Calculated properties

We ran transition-state theory on optB88-vdW//r2SCAN+rVV10 on bis(diethylamino)silane adsorbed on amorphous SiO$_{2}$ with 4.1 OH per 100 Å² of surface (1.45 nm² cell) (remark: not checked against measurements; one patch of a glass that a learned potential made; the reference surface relaxed to a lower form; the slab has a lower form) and found that its Arrhenius activation energy for molecular desorption (250 °C) is 1.37 eV, its log10 of the molecular desorption rate constant in s⁻¹ at 150 °C is 3.2, its log10 of the molecular desorption rate constant in s⁻¹ at 250 °C is 6.4, its log10 of the molecular desorption rate constant in s⁻¹ at 350 °C is 8.5 and its log10 of the molecular desorption rate constant in s⁻¹ at 450 °C is 10.0.
We ran rev-vdW-DF2//r2SCAN+rVV10 on (benzene)(1,3-cyclohexadiene)ruthenium adsorbed on a full inhibitor layer of acetylacetone (enol) (bound by Hacac → C5H7O2* + ½ H2; 2.5 per nm²), less one molecule per cell, on bare Ru(0001) (1.57 nm² cell) (remark: not checked against measurements) and found that its E$_{ads}$ of the molecule (negative = bound) is -0.77 eV.
When Sb on Si's site in β-Si3N4 (P63/m) (charge -1, Sb relaxed off the site, like an interstitial beside a vacancy) is calculated with PBEsol (remark: its small supercell probably lowers the symmetry), the smallest eigenvalue of the on-site force-constant matrix of Sb is 15.2 eV/Å², the on-site IFC of Sb (intermediate axis) is 18.2 eV/Å² and the on-site force constant of Sb along the stiffest direction is 28.6 eV/Å².
When a bilayer of α-In2Se3-type Ga2Se3 (fourfold side down) on α-In2Se3-type Ga2Se3 (fourfold side up) midway between AcBbA BaAcB and AcBbA CbBaC stacking (sites lettered from the bottom, anions in capitals) is calculated with r2SCAN+rVV10 (remark: not checked against measurements), the energy relative to AcBbA BaAcB stacking is 14.56 meV per unit cell and the perpendicular distance between facing atomic planes of neighbouring layers is 3.425 angstrom.
We ran r2SCAN on HSE06 geometries on copper on the aluminum site in alpha-aluminum(III) oxide (R$\bar{3}$c, no. 167) (charge 0, spin 1, about C3 symmetry, nucleus: O with 4 Al at 1.86 to 1.97 Å, 4.66 Å from the atom with the most spin, mean of 3 alike) (remark: in a test radical the isotropic part was over 25% off the all-electron value) and found that its ¹⁷O Fermi contact term is -1.49 MHz and its A$_{dip}$(¹⁷O) (A∥ = A$_{iso}$ + 2A_dip) is -1.03 MHz.
We ran LAK on r2SCAN geometries on an O atom (bonded to 2 In and 1 Ga at 1.79 to 2.24 Å) in amorphous In-Ga-Zn oxide (In:Ga:Zn = 2:1:2) (defect-free, quenched sample 3) (remark: such values missed their lab check; a learned potential made the glass) and found that its ¹⁷O quadrupolar coupling constant C_Q is 4.03 MHz.
When a freestanding ($\bar{1}$11)-oriented monoclinic ZrO$_{2}$ (P21/c) thin film with a thickness of 5 cation layers (with 4 × (O added as a peroxide) on each face per 44 Å² cell) is calculated with r2SCAN+rVV10 (remark: not checked against measurements), the surface excess stress parallel to the cell edge of length 6.76 Å (positive values indicate tension) is -1.29 N/m, the τ$_{⊥}$ (surface stress normal to the 6.76 Å cell edge, tension positive) is -2.22 N/m and the magnitude of the shear component of the surface stress along the 6.76 Å axis is 0.13 N/m.
When SiMe2(NMe2)2 adsorbed on a free monolayer of h-BN (coverage 0.74 per nm², intact) is calculated with rev-vdW-DF2//r2SCAN+rVV10 (remark: not checked against measurements), the binding energy to the surface (negative if bound) is -0.46 eV.